compound; system; method; remark; mean Bader charge of a molecule's largest adsorbed fragment [e]; change in the cell's dipole moment from the uninhibited surface (positive if its positive end points outward) [e Å]
a-SiO₂ (4.1 OH/nm²); full inhibitor layer of 1,3-diisopropylimidazol-2-ylidene (bound by IiPr + H* → C9H17N2*), supercell area 1.45 nm², surface density 0.7 molecules per nm²; r2SCAN+rVV10; "one more molecule would fit; one patch of a glass that a learned potential made; the slab has a lower form"; 0.94; 0.65